r2SCAN meta-GGA run on an extra Mn atom in amorphous HfSiO4, charge +3, mean over cells' lowest sites (remark: a learned potential made the glass) finished: atoms-in-molecules (AIM) charge on Mn = 1.82 e, total spin moment of the cell = 4 μ_B
r2SCAN meta-GGA run on tetragonal IrO2 in P4_2/mnm, No. 136, manganese at the iridium position (Mn_{Ir}) finished: partial charge on manganese from Bader analysis = 1.98 e, Mn magnetic moment = 2.69 μ_B, defect relaxation volume = -4.1 Å³, minimum Mn-O distance = 1.92 angstrom
r2SCAN meta-GGA run on tetragonal Ta4N5 in I4/m, No. 87, manganese interstitial (Mn_{i}) finished: partial charge on manganese from Bader analysis = 1.26 e, Mn magnetic moment = 3.91 μ_B, defect relaxation volume = 5.6 Å³, minimum Mn-N distance = 2.19 angstrom
r2SCAN meta-GGA run on hexagonal ZrB2 in P6/mmm, No. 191, diffusion of interstitial manganese finished: Bader charge on Mn at the saddle point = -0.15 e, Mn magnetic moment at the saddle point = 0.73 μ_B, defect relaxation volume in the saddle-point configuration = 17.5 Å³, closest Mn-Zr contact in the saddle-point configuration = 1.95 angstrom, closest Mn-B contact in the saddle-point configuration = 1.96 angstrom